First-principles data

With ωB97M-V/SMD//B3LYP-D4, we obtain for the aqueous cleavage of the Si-O bond of Si(OH)F2-OSi(OH)3 (a cluster model of SiO2) by OH⁻ with N(CH3)4⁺ (3 further explicit waters, etchant at 1 mol/L, its parts already together, associative path) (remark: this method missed its lab check) a relative electronic energy of the pre-reactive complex (separated reactants set to zero) of -136.5 kJ mol⁻¹, an electronic energy of the first saddle point (Si–O bond formation) measured from the separated reactants of -100.6 kJ mol⁻¹, a relative electronic energy of the first intermediate (adduct, separated reactants = 0) of -103.4 kJ mol⁻¹, an electronic energy of TS2 (2 H transfers) relative to the separated reactants of -87.5 kJ mol⁻¹, a ΔEel(separated reactants → adduct IM2) of -169.0 kJ mol⁻¹ and an electronic energy change from the separated reactants to transition state 3 (Si-O bond dissociation) of -93.9 kJ mol⁻¹. Calculations on the aqueous oxidation of the Si-Si bond of SiH2-SiH2 in the ring SiH2(SiH2)4 (a cluster model of amorphous silicon) by H2O2 (reactants plus 3 explicit H2O, etchant conc. 1 M, multistep oxidative route) with ωB97M-V/SMD//B3LYP-D4 (remark: this method missed its lab check) yield a relative electronic energy of the pre-reactive complex (separated reactants set to zero) of -28.6 kJ mol⁻¹, an electronic energy of TS1 (Si–O bond formation and 2 H transfers) relative to the separated reactants of 48.2 kJ mol⁻¹, a relative electronic energy of the adduct intermediate (separated reactants set to zero) of 45.4 kJ mol⁻¹, an electronic energy of the second transition state relative to the separated reactants, Si-O forms, Si-Si breaks, O-O breaks and H transfer of 79.1 kJ mol⁻¹ and a ΔEel(separated reactants → product complex) of -525.3 kJ mol⁻¹. Calculations on the aqueous cleavage of the Si-H bond of Si-H on the dimer of a nine-atom cage cut from Si(100) and capped with H (a cluster model of silicon) by HF with H3O⁺ (1 M pre-complexed etchant, +3 explicit H2O, direct reaction, no adduct formed) with ωB97M-V/SMD//B3LYP-D4 (remark: this method missed its lab check) yield a relative electronic energy of the pre-reactive complex (separated reactants set to zero) of -23.5 kJ mol⁻¹ and an electronic energy of the transition state relative to the separated reactants (Si-F forms, Si-H breaks and H transfer) of 81.6 kJ/mol. With ωB97M-V/SMD//B3LYP-D4, we obtain for the aqueous oxidation of the Si-Si bond of SiH(OH)2-SiH3 (a cluster model of silicon) by H2O2 with NH3 (3 further explicit waters, etchant at 1 mol/L, its parts already together, multistep oxidation) (remark: this method missed its lab check) a relative electronic energy of the pre-reactive complex (separated reactants set to zero) of -47.1 kJ mol⁻¹, an electronic energy of the first saddle point (Si–O bond formation) measured from the separated reactants of -25.0 kJ mol⁻¹, a relative electronic energy of the adduct intermediate (separated reactants set to zero) of -44.5 kJ mol⁻¹, an electronic energy of the second transition state relative to the separated reactants (Si-O forms, Si-Si breaks, O-O breaks and 2 H transfers) of -26.6 kJ/mol and a ΔEel(separated reactants → product complex) of -604.2 kJ mol⁻¹. With ωB97M-V/SMD//B3LYP-D4, we obtain for the silicon nitride wet-etch step in which H2O cleaves the Si-N bond of the model cluster Si(NH₂)₂(OH)-NHSiH₃ in aqueous solution (microsolvated by 6 additional waters, in pure water, associative channel) (remark: this method missed its lab check) a relative electronic energy of the pre-reactive complex (separated reactants set to zero) of -47.6 kJ mol⁻¹, an electronic energy of the first saddle point (Si–O bond formation) measured from the separated reactants of -19.5 kJ mol⁻¹, a relative electronic energy of the first intermediate (adduct, separated reactants = 0) of -29.1 kJ mol⁻¹, a ΔE(TS2, H transfer) relative to separated reactants of -15.8 kJ mol⁻¹, a ΔEel(separated reactants → adduct IM2) of -20.0 kJ mol⁻¹ and an electronic energy of TS3 (2 H transfers) relative to the separated reactants of -16.8 kJ mol⁻¹. Calculations on the aqueous cleavage of the Si-O bond of SiF3-OSiH3 (a cluster model of SiO2) by HF (no further explicit waters, etchant at 1 mol/L, associative path) with ωB97M-V/SMD//B3LYP-D4 (remark: this method missed its lab check) yield a relative electronic energy of the pre-reactive complex (separated reactants set to zero) of -13.7 kJ mol⁻¹, a ΔE_elec of TS1 (Si–F formation, H transfer) vs. separated reactants of 69.1 kJ mol⁻¹, a relative electronic energy of the adduct intermediate (separated reactants set to zero) of -28.5 kJ mol⁻¹ and a ΔEel(separated reactants → product complex) of -14.2 kJ mol⁻¹. With ωB97M-V/SMD//B3LYP-D4, we obtain for the aqueous cleavage of the Si-N bond of Si(OPO(OH)2)(OH)2-NHSiH3 (a cluster model of nitride in phosphoric acid) by HF with HCl (3 additional explicit water molecules, 1 M preassociated etchant, associative pathway) (remark: this method missed its lab check) a relative electronic energy of the pre-reactive complex (separated reactants set to zero) of -82.2 kJ mol⁻¹, a ΔE_elec of TS1 (Si–F formation, H transfer) vs. separated reactants of -76.0 kJ mol⁻¹, a relative electronic energy of the adduct intermediate (separated reactants set to zero) of -137.9 kJ mol⁻¹, a relative electronic energy of TS2 (Si-N scission, separated reactants as zero) of -112.8 kJ mol⁻¹ and a ΔEel(separated reactants → product complex) of -169.3 kJ mol⁻¹. With ωB97M-V/SMD//B3LYP-D4, we obtain for Ge–Si bond cleavage in GeH(SiH₃)₂-SiH₃ (SiGe cluster model) by HF₂⁻ and NH₄⁺ in aqueous solution (1 M pre-complexed etchant, +3 explicit H2O, direct reaction, no adduct formed) (remark: this method missed its lab check) a relative electronic energy of the pre-reactive complex (separated reactants set to zero) of -29.1 kJ mol⁻¹, an electronic energy of the transition state in which Ge-F forms, Ge-Si breaks and one H is transferred, measured from the separated reactants of 131.2 kJ mol⁻¹ and a ΔEel(separated reactants → product complex) of -23.5 kJ mol⁻¹. Calculations on the aqueous oxidation of the Si-Ge bond of SiF3-Ge(SiH3)3 (a cluster model of SiGe) by HO2⁻ (3 further explicit waters, etchant at 1 mol/L, multistep oxidation) with ωB97M-V/SMD//B3LYP-D4 (remark: this method missed its lab check) yield a relative electronic energy of the pre-reactive complex (separated reactants set to zero) of -33.2 kJ mol⁻¹, a relative electronic energy of the adduct intermediate (separated reactants set to zero) of -128.4 kJ mol⁻¹, a ΔE_TS2 vs. isolated reactants, Ge-O formation + Si-Ge scission + O-O scission + H transfer of -79.8 kJ mol⁻¹ and a ΔEel(separated reactants → product complex) of -582.8 kJ mol⁻¹. With ωB97M-V/SMD//B3LYP-D4, we obtain for the wet chemical oxidation of the Si-Si bond of SiF₃-SiH₃ (Si cluster model) with aqueous H₂SO₅ (microsolvated by 3 additional waters, 1 M etchant with its components preassociated, oxidation via a stepwise route) (remark: this method missed its lab check) a relative electronic energy of the pre-reactive complex (separated reactants set to zero) of -18.6 kJ mol⁻¹, a ΔE_elec of TS1 (Si–O formation, H transfer) vs. separated reactants of 11.7 kJ mol⁻¹, a relative electronic energy of the adduct intermediate (separated reactants set to zero) of 6.0 kJ mol⁻¹, an electronic energy of the second transition state relative to the separated reactants, Si-O forms, Si-Si breaks, O-O breaks and H transfer of 19.7 kJ mol⁻¹ and a ΔEel(separated reactants → product complex) of -574.5 kJ mol⁻¹.